* clean 2×1-reconstructed diamond(001), neutral P atom on C's site, surface supercell of 1.01 nm²: r²SCAN+rVV10 (remark: a carrier lies partly on the slab's underside; includes a rearrangement of the surface; the reference's carrier lies at the surface, so it depends on that one's depth) average length of the bonds to the host lattice formed by phosphorus in the topmost atomic plane 1.86 angstrom